[r2SCAN meta-GGA] bixbyite indium oxide, Si-for-In substitution (Si_In), charge +1, S6 symmetry, local vibrational mode: the 2nd highest of 3 found about its light atoms, in a phonon gap (remark: further local modes may be missing; may lie within the host's longitudinal optical band): share of the mode's kinetic energy (on an O 1.86 Å from the defect's Si, the 2nd highest in share of 6 such) = 0.04, share of the mode's kinetic energy (on an O 1.86 Å from the defect's Si, the 3rd highest in share of 6 such) = 0.04, share of the mode's kinetic energy (on an O 1.86 Å from the defect's Si, the 4th highest in share of 6 such) = 0.04, share of the mode's kinetic energy (on an O 1.86 Å from the defect's Si, the 5th highest in share of 6 such) = 0.03, share of the mode's kinetic energy (on an O 1.86 Å from the defect's Si, the 6th highest in share of 6 such) = 0.02
[HSE06 on r2SCAN+rVV10 geometries] Si-doped monoclinic Hf₀.₅Zr₀.₅O₂ (P21/c) with 6.25% of cation sites substituted, in-plane cell vectors of the polar phase's (001) plane scaled by 0% biaxial strain, own orientation of lowest energy, one special quasi-random Hf₁₅Zr₁₅Si₂O₆₄ cell (remark: not checked against measurements; the monoclinic phase is strongly distorted): calculated band gap (counting any defect levels) = 5.63 eV
[PBE0-D3(BJ)] gas-phase reaction Rh(Me-amd)(C2H4)2 → Rh(C2H4)2 + Me-amd, Me-amd: N,N'-dimethylacetamidinato (remark: not checked against measurements): bond dissociation enthalpy at 298 K = 302.7 kJ/mol, reaction entropy at 298 K and 1 bar = 188 J/(mol K)
[r2SCAN meta-GGA] amorphous InGaO_x (In/Ga = 3/1), In atom (bonded to 5 O; 3.51 Å from the defect) at interstitial H (charge -1; as H on metal; nearest metals In at 1.8 Å, In at 1.9 Å, Ga at 2.8 Å, Ga at 3.2 Å and In at 3.5 Å) (remark: not checked against measurements; a learned potential made the glass; usually not the lowest form at this charge; without the cell's charged background, about 0.2 eV higher per unit of positive charge; with the core hole its sign may differ): initial-state In 1s binding-energy shift (relative to its element's mean in the defect-free film) = 0.27 eV, initial-state In 1s binding-energy shift (relative to the same atom without the defect) = -0.16 eV
[scalar-relativistic ωB97M-V] isolated In⁰–Ta⁰ atom pair, lowest unrestricted SCF solution located (remark: unlike r2SCAN's): net number of unpaired spins (2.2 Å apart) = 4, net number of unpaired spins (2.4 Å apart) = 4
[r2SCAN+rVV10] 6-cation-layer α-Ga₂O₃(11-20) slab (corundum, R-3c) in vacuum, reference cell for hkl: 5.0 × 5.0 × 13.4 Å, adsorbate loading per face: 4 H₂O per 39 Å² (remark: not checked against measurements; some molecules are loosely bound and turn easily; sensitive to the arrangement of H): change from the bulk in the spacing between cation layers 1 and 2 (counted from the face with the higher vacuum level) = 0.4 %, change from the bulk in the spacing between cation layers 2 and 3 (counted from the face with the higher vacuum level) = -0.2 %, change from the bulk in the spacing between cation layers 3 and 4 (counted from the face with the higher vacuum level) = -0.1 %, change from the bulk in the spacing between cation layers 4 and 5 (counted from the face with the higher vacuum level) = -0.2 %, change from the bulk in the spacing between cation layers 5 and 6 (counted from the face with the higher vacuum level) = 0.4 %
[transition-state theory on RPBE//r2SCAN+rVV10] (2×1)-reconstructed Si(100) surface with each dimer atom capped by a single Cl, etch step (*Si)2(*SiCl)SiCl + H2O(g) → (*Si)2(*SiCl)Si(OH) + HCl(g) (H2O replacing Cl), 1.18 nm² surface cell (remark: r2SCAN+rVV10 missed its lab check on barriers): log10 of the rate of crossing the barrier in s⁻¹ (from the gas at 1 Torr, per free site, 25 °C) = -19.8, log10 of the rate of crossing the barrier in s⁻¹ (from the gas at 1 Torr, per free site, 250 °C) = -10.5, log10 of the rate of crossing the barrier in s⁻¹ (from the gas at 1 Torr, per free site, 600 °C) = -5.5
[harmonic transition-state theory on RPBE//rev-vdW-DF2] NH* dissociation to H* and N* on the Co/Si-terminated CoSi₂(110) surface: log10 of the forward rate constant in s⁻¹ (200 °C) = -3.9, log10 of the forward rate constant in s⁻¹ (300 °C) = -0.9, log10 of the forward rate constant in s⁻¹ (400 °C) = 1.2, log10 of the backward rate constant in s⁻¹ (300 °C, per site at unit coverages) = 7.3